Calculated properties

Cu2CdSiS2Te2 (space group C2), +2% uniaxial strain along [001]; LDA; ΔE vs. the undeformed cell 1.435 meV/atom; σ (uniaxial, tension positive) 1.052 GPa
GaPV2O8 (space group C2/m); SevenNet-l3i5 (machine-learned potential) (remark: without LO-TO splitting); ω_max(Γ) 824 cm-1
Al3PAs2 (space group I-4m2); r2SCAN+D3(BJ); ΔE_f -0.64 eV per atom
Hf2Mo (space group Cmcm); HSE06; mean density of states in a window of roughly ±0.2 eV centred on E_F 0.763 states/eV per atom